1. CuCo3NiTa (R3m, no. 160): PBEsol B0 235 GPa
2. GaPd2La (P6_3/mmc, no. 194): PBEsol B0 98 GPa